Calculated properties

compound; case; theory; remark; spin-up channel area-specific resistance [fΩ m²]; spin-down channel area-specific resistance [fΩ m²]
Ru at the Σ5(001) twist GB in fcc Cu; dopant on Cu site, 3.13 dopant atoms/nm²; PBEsol + Landauer transport; "the same calculation in r2SCAN missed its lab check on pure metals' clean boundaries; what a magnetic solute adds depends strongly on the functional; the functionals differ on the solute's moment; may not be converged; its magnetic state is unsure"; 1.23; 1.23